Simulation summary

Crystal	Space group	System	Functional	Remark	net magnetic moment of the vacancy supercell relative to the pristine supercell [μ_B]
Mg<sub>3</sub>Ag<sub>6</sub>Ga	P2<sub>1</sub>/m	neutral vacancy on the Mg sublattice	r2SCAN meta-GGA	-	0.00
CaFe<sub>2</sub>Si<sub>4</sub>O<sub>12</sub>	C2	neutral vacancy on the O sublattice	r2SCAN+U	-	0.00
NiCd	Fd-3m	neutral Ni vacancy	r2SCAN meta-GGA	-	-2.18
natisite-type Li<sub>2</sub>VSiO<sub>5</sub>	-	neutral vacancy on the O sublattice	r2SCANh	-	2
Sm2TlTe	R-3m	neutral Tl vacancy	r2SCAN+rVV10	4f moments left out	0.00
Li<sub>2</sub>CuW<sub>2</sub>O<sub>8</sub>	P-1	neutral vacancy on the O sublattice	r2SCAN+U	-	0.13
Ge<sub>2</sub>Te<sub>3</sub>	P-1	neutral vacancy on the Ge sublattice	r2SCAN+rVV10	-	0.00
CaCuN	P4<sub>2</sub>/mmc	neutral vacancy on the N sublattice	r2SCAN meta-GGA	-	0.65
ErPtSn	P-62m	neutral vacancy on the Sn sublattice	r2SCAN meta-GGA	4f moments left out	0.00
Na<sub>2</sub>CdSnS<sub>4</sub>	I-4	neutral vacancy on the S sublattice	HSE06 hybrid DFT	-	0.00
Mg<sub>3</sub>Nb<sub>6</sub>O<sub>11</sub>	P-3m1	neutral vacancy on the O sublattice	HSE06 hybrid DFT	-	0.00
K2HgSnTe4	I-42m, #121	neutral Te monovacancy	r2SCAN+rVV10	-	0.00